DFT results

Rb₂KInCl₄ (rubidium potassium indium chloride) (No. 10) was studied in r2SCAN+rVV10, where its main component V_zz of the EFG tensor at K equals 0.41 ×10²¹ V/m², its K quadrupolar asymmetry parameter η_Q equals 0.04, its abs(C_Q) for K equals 0.593 MHz, its maximum potassium nuclear quadrupole resonance (NQR) frequency equals 0.297 MHz, its main component V_zz of the EFG tensor at In equals 0.53 ×10²¹ V/m² and its In quadrupolar asymmetry parameter η_Q equals 0.96.
K₂Cu₂PuTe₄ (potassium copper plutonium telluride) (No. 12) was studied in r2SCAN+rVV10, where its main component V_zz of the EFG tensor at K equals -0.67 ×10²¹ V/m², its K quadrupolar asymmetry parameter η_Q equals 0.05, its abs(C_Q) for K equals 0.971 MHz, its maximum potassium nuclear quadrupole resonance (NQR) frequency equals 0.485 MHz, its main component V_zz of the EFG tensor at Cu equals -1.12 ×10²¹ V/m² and its Cu quadrupolar asymmetry parameter η_Q equals 0.84.
Tl2MnCl2F2 (I4/mmm) was studied in r2SCAN+U+rVV10, where its main component V_zz of the EFG tensor at Tl equals 6.67 ×10²¹ V/m², its Tl quadrupolar asymmetry parameter η_Q equals 0.00, its main component V_zz of the EFG tensor at Mn equals 0.047 ×10²¹ V/m², its Mn quadrupolar asymmetry parameter η_Q equals 0.06, its abs(C_Q) for Mn equals 0.378 MHz and its maximum manganese nuclear quadrupole resonance (NQR) frequency equals 0.113 MHz.
BaThBr₆ (barium thorium bromide) (No. 51) was studied in r2SCAN+rVV10, where its main component V_zz of the EFG tensor at Ba equals 5.67 ×10²¹ V/m², its Ba quadrupolar asymmetry parameter η_Q equals 0.41, its abs(C_Q) for Ba equals 32.4 MHz, its maximum barium nuclear quadrupole resonance (NQR) frequency equals 16.6 MHz, its main component V_zz of the EFG tensor at Th equals 11.0 ×10²¹ V/m² and its Th quadrupolar asymmetry parameter η_Q equals 0.36.
Within r2SCAN+rVV10, RaMg₂Sb₂ (radium magnesium antimonide) (No. 164) is found to have a main component V_zz of the EFG tensor at Ra of -8.24 ×10²¹ V/m², a Ra quadrupolar asymmetry parameter η_Q of 0.00, a main component V_zz of the EFG tensor at Mg of -0.019 ×10²¹ V/m², a Mg quadrupolar asymmetry parameter η_Q of 0.00, an abs(C_Q) for Mg of 0.093 MHz and a maximum magnesium nuclear quadrupole resonance (NQR) frequency of 0.028 MHz.
Within r2SCAN, the V-Ni-Al compound V₂Ni₉Al (No. 123) is found to have a main component V_zz of the EFG tensor at V of 1.25 ×10²¹ V/m², a V quadrupolar asymmetry parameter η_Q of 0.00, an abs(C_Q) for V of 1.57 MHz, a maximum vanadium nuclear quadrupole resonance (NQR) frequency of 0.337 MHz, a main component V_zz of the EFG tensor at Al of 0.06 ×10²¹ V/m² and an Al quadrupolar asymmetry parameter η_Q of 0.00.
Within r2SCAN, the V-Fe-Ni-Ru compound VFeNiRu (No. 47) is found to have a main component V_zz of the EFG tensor at V of -0.76 ×10²¹ V/m², a V quadrupolar asymmetry parameter η_Q of 0.11, an abs(C_Q) for V of 0.951 MHz, a maximum vanadium nuclear quadrupole resonance (NQR) frequency of 0.204 MHz, a main component V_zz of the EFG tensor at Fe of -3.14 ×10²¹ V/m² and a Fe quadrupolar asymmetry parameter η_Q of 0.43.
LiBiPt₂O₄ (lithium bismuth platinum oxide) (No. 129) was studied in r2SCAN, where its main component V_zz of the EFG tensor at Li equals -0.04 ×10²¹ V/m², its Li quadrupolar asymmetry parameter η_Q equals 0.00, its abs(C_Q) for Li equals 0.039 MHz, its maximum lithium nuclear quadrupole resonance (NQR) frequency equals 0.020 MHz, its main component V_zz of the EFG tensor at Bi equals -39.0 ×10²¹ V/m² and its Bi quadrupolar asymmetry parameter η_Q equals 0.00.